| Formula | Symmetry | System | Method | Remark | Result |
|---|---|---|---|---|---|
| an isolated pair of neutral Cl and Ti atoms | - | lowest electronic state found, the interaction energy over the bare nuclei's repulsion | scalar-relativistic r2SCAN | not checked against measurements | φ(r = 0.5 Å) 0.0763; φ(r = 0.6 Å) 0.0549; φ(r = 0.7 Å) 0.0404 |
| In-Ga-Zn oxide (amorphous, 10:1:1 metal atomic ratio) | - | O atom (of a hydroxyl; neighbours In at 2.15 Å (which has 6 O), In at 2.27 Å (5 O), In at 2.48 Å (6 O); H at 0.969 Å; 0.97 Å from the defect) at interstitial H (charge -1; as a hydroxyl; nearest metals In at 2.6 Å, Ga at 2.7 Å, In at 2.7 Å, In at 2.7 Å and In at 2.8 Å) | HSE06 on r2SCAN geometries | such values missed their lab check; a learned potential made the glass; it may ionize in a larger cell; metals trap two of the electrons, and in HSE06 such forms are almost never as stable as charge +1 | electric quadrupole coupling constant C_Q of the O-17 nucleus -5.91 MHz; asymmetry parameter η of the electric field gradient tensor 0.65 |
| low-density a-InGaZnO<sub>4</sub> (ρ = 5.24 g/cm³) | - | In atom (neighbours O at 2.07, 2.10, 2.13, 2.16 and 2.32 Å; nearest metal Zn at 2.97 Å; 4.09 Å from the defect) at an O vacancy holding two H (charge +1; as one H on metal and a hydroxyl; the missing O was bonded to 1 In, 1 Ga and 1 Zn; nearest metals Ga at 1.7 Å, Zn at 2.0 Å, Zn at 2.9 Å, In at 3.0 Å and In at 3.6 Å) | r²SCAN | not checked against measurements; a learned potential made the glass; this method's Ga and In couplings were 30 to 70% too small in two measured radicals; the isotropic part lacks core polarization | ¹¹⁵In isotropic hyperfine coupling constant 268 MHz; smallest-magnitude eigenvalue of the In-115 hyperfine matrix 264 MHz; middle eigenvalue of the In-115 hyperfine matrix (ordered by magnitude) 264 MHz; ¹¹⁵In HFCC (largest-magnitude principal component) 275 MHz |
| HF adsorbed on Ni-terminated δ-Ni2Si(100) (axes b < a < c) | - | - | r2SCAN+rVV10//rev-vdW-DF2 | the same calculation in rev-vdW-DF2 missed its lab check | E<sub>ads</sub> (negative if bound) -0.40 eV |
| In-Ga-Zn oxide (amorphous, 5:1:6 metal atomic ratio) | - | O atom (bonded to 1 In and 3 Zn; 3.43 Å from the defect) at interstitial H (charge +1; as a hydroxyl; nearest metals Zn at 2.4 Å, Zn at 2.5 Å, In at 2.5 Å, Zn at 2.5 Å and Ga at 2.6 Å) | LAK on r2SCAN geometries | such values missed their lab check; a learned potential made the glass | electric quadrupole coupling constant C_Q of the O-17 nucleus 1.69 MHz |
| monoclinic (P21/c) ZrO2 with La on 3.12% of the cation sites and Nb on 3.12% of the cation sites | - | stress-free, one quasi-random Zr30LaNbO64 cell | r2SCAN+rVV10 | not checked against measurements | polycrystalline bulk modulus in the Hill approximation 158 GPa; G<sub>VRH</sub> 91 GPa |
| C54 TiSi2 | Fddd | Al migration by the vacancy mechanism, path: the lowest for long-range travel within one plane, on Ti's site, paired with a vacancy of Ti | RPBE | a rival form or path lies close; not checked against measurements | lowest eigenvalue of the saddle-point elastic dipole tensor relative to the orientation-averaged ground state (positive for lattice expansion) -1.3 eV; intermediate principal component of the activation elastic dipole, saddle point minus orientation-averaged ground state (positive if it expands the crystal) 11.3 eV; largest eigenvalue of ΔP<sub>ij</sub> = P<sub>ij</sub>(saddle) − ⟨P<sub>ij</sub>(ground state)⟩ averaged over orientations (positive for lattice expansion) 14.7 eV |
| reactant complex (RC) of the oxidative addition Ni(PF<sub>3</sub>)<sub>3</sub>(g) + HI(g) → NiHI(PF<sub>3</sub>)<sub>3</sub>(g) | - | singlet state | ωB97X-D3(BJ) (ωB97X-V for some structures) | - | entropy with respect to the infinitely separated reactants (298 K, 1 bar) -128.9 J/(mol K) |
| isolated neutral P–I diatomic system | - | lowest state found, E(AB) − E(A) − E(B) | scalar-relativistic LDA | not checked against measurements | interaction energy at a separation of 2 Å -1.933 eV; interaction energy at a separation of 2.2 Å -3.195 eV |
| Ta(OH) + Cl⁺ dissociation channel of isolated TaCl(OH)⁺ | - | - | ωB97M-V//ωB97X-D3(BJ) | not checked against measurements | D(0 K) 10.81 eV |
| Si(100)-(2×1):H surface (one H per dimer atom) after substitution of Br for H at 6.8 sites/nm² | - | recoil ejection of Br from the surface, single recoil event of 4.862 eV, outermost Br knocked outward at 0° to the surface normal, 1 Br-Si bond to the substrate, 1.18 nm² supercell at 0 K | r2SCAN molecular dynamics | - | potential energy change at 16.17 fs 0.81 eV; potential energy change at 34.9 fs 1.82 eV; potential energy change at 53.61 fs 2.70 eV; potential energy change at 81.43 fs 3.60 eV; potential energy change at 121.18 fs 3.83 eV |
| (101)-oriented α-cristobalite SiO<sub>2</sub> with 4.9 single surface silanol groups per square nanometer | - | etch step (*O)3SiBr + HCl(g) → (*O)3SiCl + HBr(g) (HCl replacing Br), 1.63 nm² supercell | rev-vdW-DF2//r2SCAN+rVV10 | not checked against measurements | energy change on adsorption of the intact reactant (negative if bound) -0.42 eV; ΣE(isolated products) − ΣE(isolated reactants) -0.04 eV; energy of the adsorbed products relative to the separated reactants -0.32 eV; E<sub>des</sub> of the gaseous product 0.28 eV |
| amorphous oxide of In and Ga in the atomic ratio 1:5 | - | O atom (bonded to 1 In and 2 Ga; 2.76 Å from the defect) at an O vacancy holding two H (charge +2; as one H on metal and a hydroxyl; the missing O was bonded to 1 In and 3 Ga; nearest metals Ga at 1.9 Å, Ga at 2.2 Å, Ga at 2.3 Å, In at 2.5 Å and Ga at 3.6 Å) | r²SCAN | such values missed their lab check; a learned potential made the glass | electric quadrupole coupling constant C_Q of the O-17 nucleus 6.13 MHz; asymmetry parameter η of the electric field gradient tensor 0.61 |
| gas-phase reaction RuOF2 → RuF2 + O | - | - | ωB97M-V//PBE0-D3(BJ) | not checked against measurements; a ground state's spin is unsure; spin-orbit coupling is treated only roughly | reaction enthalpy at 298 K 395.2 kJ/mol |
| SiCl<sub>4</sub> adsorbate on a tetragonal MoSi<sub>2</sub>(112) slab with Si termination and a pre-existing N adlayer of 7.3 atoms nm⁻² | - | 1.24 nm² surface supercell | rev-vdW-DF2 | this method missed its lab check on clean surfaces; the surface itself rearranges; the layer has a lower arrangement that the search missed; may include a further rebuilding of the surface | E<sub>ads</sub> (negative if bound) -0.52 eV; adsorption energy relative to that on the clean surface (positive = destabilized) -0.11 eV |
| NTi | No. 225 | aluminum atoms randomly occupying titanium lattice sites, Ti-site fraction 24%, overall site fraction 12.0/100 | GGA-PBEsol | - | density of states at the Fermi level 0.32 states/(eV atom) |
| the reaction Rh(CH2CHCH2)* + H* → Rh* + CH3CHCH2* on Al/Rh-terminated RhAl(110) | - | - | harmonic transition-state theory on r2SCAN+rVV10//rev-vdW-DF2 | the same calculation in rev-vdW-DF2 missed its lab check on barriers; the saddle is only one stage's, and another may be higher; DFT didn't follow the whole path | log10 of the forward rate constant in site⁻¹ s⁻¹ at 200 °C and unit coverages 3.5; log10 of the forward rate constant in site⁻¹ s⁻¹ at 300 °C and unit coverages 5.2; log10 of the forward rate constant in site⁻¹ s⁻¹ at 400 °C and unit coverages 6.3; 300 °C reverse rate constant per site at unit coverages, log10(k/s⁻¹) 10.3 |
| one Mn atom on free-standing pristine hexagonal bilayer SiO2 | - | - | RPBE on r2SCAN+rVV10 geometries | not checked against measurements | through-sheet diffusion barrier from where the atom lands 1.61 eV |
| gaseous (SiF3)2O | - | name: hexafluorodisiloxane | binary-encounter-Bethe (BEB) theory on Hartree-Fock orbitals with an ωB97M-V threshold | not checked against measurements | k<sub>iz</sub> (Maxwellian, T<sub>e</sub> = 2 eV) 9e-18 m³/s; k<sub>iz</sub> (Maxwellian, T<sub>e</sub> = 3 eV) 2e-16 m³/s; k<sub>iz</sub> (Maxwellian, T<sub>e</sub> = 5 eV) 3.2e-15 m³/s; k<sub>iz</sub> (Maxwellian, T<sub>e</sub> = 10 eV) 3.3e-14 m³/s |
| β-Si<sub>3</sub>N<sub>4</sub>(0001) terminated by 6.0 NH<sub>2</sub> and 6.0 NH per nm², after substitution of 4.0 NH<sub>2</sub> per nm² by F | - | surface unit cell of 1.50 nm² | r2SCAN+rVV10 | - | modification-induced vacuum level shift, measured against the potential deep inside the slab 1.23 eV |
| scission of surface-bound Co(CH<sub>2</sub>CHCH<sub>2</sub>)(CO)<sub>2</sub> into surface-bound Co(CH<sub>2</sub>CHCH<sub>2</sub>)(CO) and CO on Co(0001) | - | - | harmonic transition-state theory on RPBE//rev-vdW-DF2 | the saddle has no imaginary mode on a rigid slab | log10 of the rate constant of the forward reaction in s⁻¹ at 200 °C 10.7; log10 of the rate constant of the forward reaction in s⁻¹ at 300 °C 11.2; log10 of the rate constant of the forward reaction in s⁻¹ at 400 °C 11.5; 300 °C reverse rate constant per site at unit coverages, log10(k/s⁻¹) 9.1 |
| Si–O scission (cluster: Si(CH<sub>3</sub>)<sub>3</sub>-OSiH<sub>3</sub>, model for: low-k OSG, etchant: aq. HF<sub>2</sub>⁻) | - | 3 extra explicit H2O, [etchant] = 1 M, associative pathway | PBE0-D3(BJ)/SMD//B3LYP-D4 | this method missed its lab check | effective activation Gibbs energy at 25 °C (maximum rise above the lowest preceding minimum, reactants included) 93.8 kJ/mol; log10 k (Eyring, per bond, k in s⁻¹, 25 °C, 1 M etchant) -3.6 |
| otherwise H-saturated Ge(001)(2×1) | - | reaction GeH4(g) → GeH3* + H* (dissociative adsorption; GeH3 goes to the Ge atom and H to the Sn atom) at the two atoms of one dimer (bare Ge and bare Sn), surface cell area 2.56 nm² | rev-vdW-DF2//r2SCAN+rVV10 | r2SCAN+rVV10 missed its lab check on barriers; other bonds change too; the product isn't quite the equation's | reverse barrier 0.61 eV |
| free-standing (110) slab of polar orthorhombic (Pca21) Hf<sub>0.5</sub>Zr<sub>0.5</sub>O<sub>2</sub> with 8 cation layers | - | polarization along the c axis, alternating Hf/Zr layers, coverage of 1 NH<sub>3</sub> per 37 Å² on each surface | r2SCAN+rVV10 | not checked against measurements | bulk-referenced out-of-plane strain between cation planes 1 and 2 (labeled from the surface, two-face average) -7.2 %; bulk-referenced out-of-plane strain between cation planes 2 and 3 (labeled from the surface, two-face average) 3.2 %; bulk-referenced out-of-plane strain between cation planes 3 and 4 (labeled from the surface, two-face average) -1.9 %; bulk-referenced out-of-plane strain between cation planes 4 and 5 (labeled from the surface, two-face average) 1.0 % |
| electron ionization of gaseous Y(SiH<sub>3</sub>)Cl<sub>2</sub> with neutral loss of YCl<sub>2</sub> to leave SiH<sub>3</sub>⁺ and 2 free electrons | - | - | PBE0-D3(BJ)//ωB97X-D3(BJ) | not checked against measurements | thermochemical reaction threshold ΔE(0 K) 10.62 eV |
| amorphous indium zinc oxide (In:Zn = 1:1 in atomic ratio) with interstitial hydrogen | - | S6 (162-atom structural model) | HSE | a learned potential made the glass; not checked against measurements; the RPA puts such levels lower in energy; the trap may ionise in a larger cell | E<sub>CBM</sub> − ε(+1/-1), each charge state in its own ground-state site -0.63 eV |
| diffusion of the Si vacancy along the coincidence interface of B20 CoSi(001) with TiN(001) | - | surface cell ratio 4:9, misorientation 0°, ε1 = -2.4% and ε2 = -2.4% in TiN | r²SCAN | this method missed its lab check; an idealized interface; the host has moments that may be an artifact; not relaxed in its magnetic state; the interface was relaxed in a higher electronic state | energy of the defect at the boundary minus that of the same defect in bulk CoSi -1.17 eV |
| gaseous AlMe2(O2CH) | - | name: (formato)dimethylaluminium | PBE0-D3(BJ)//ωB97X-D3(BJ) | not checked against measurements; the ion is at best metastable | adiabatic electron affinity E<sub>ea</sub> -0.11 eV; VDE of the anion 1.41 eV |
| W(110) (clean surface) | - | surface W atom (bonded to 10 W, and to Hf of the adsorbate; level with the adsorbate-free surface's top heavy atom) beside intact adsorbed HfCl4, adsorbed at an areal density of 0.88/nm² | r2SCAN ΔSCF on r2SCAN+rVV10 geometries | its lab check passed, but had no case like this | W 4f7/2 binding energy (referenced to the Fermi level, calibrated to one measured line) 30.80 eV; ΔBE(W 4f7/2) vs. the substrate peak -0.59 eV; W 4f7/2 CLS in the initial-state approximation, relative to the substrate peak -0.52 eV; final-state component of the W 4f7/2 CLS (referenced to the substrate line) -0.07 eV |
| W substituting for one Si atom in the outermost atomic layer of Si-terminated Mo<sub>3</sub>Si(110) | - | - | r2SCAN+rVV10 on rescaled rev-vdW-DF2 geometries | the same calculation in rev-vdW-DF2 missed its lab check on pure metals | ΔE<sub>sub</sub> (W from W(s), Si to Si(s)) 3.40 eV; impurity segregation energy, E(this site) − E(same site type 3.2 Å deep) 1.09 eV |
| BN | F-43m | interstitial Ni, in the growth that favours it most, with chemical potentials relative to the elements of 0 eV for Ni | r2SCAN with HSE06 band edges | a lower state may be missing; not checked against measurements | E<sub>f</sub>(q = +1, E<sub>F</sub> = E<sub>VBM</sub>) 10.43 eV; E<sub>f</sub>(q = 0, E<sub>F</sub> = E<sub>VBM</sub>) 12.45 eV; E<sub>f</sub>(q = -1, E<sub>F</sub> = E<sub>VBM</sub>) 18.47 eV; E<sub>f</sub>(q = -2, E<sub>F</sub> = E<sub>VBM</sub>) 23.73 eV; formation energy for E<sub>F</sub> in the middle of the band gap 12.45 eV |
| a shorted capacitor of tetragonal (P4mm) PbTiO3 (001) between Pd(001) electrodes | - | 17 cation planes thick, ending in TiO2, fcc Pd strained to fit the film, abrupt single-domain model | RPBE on r2SCAN+rVV10 geometries | not checked against measurements; carriers spilled into the film in r2SCAN+rVV10, so barriers and fields reflect a pinned band edge, not the interface | E<sub>⊥</sub> in the film (normal to the film plane, negative if opposing P) -3.1 MV/cm |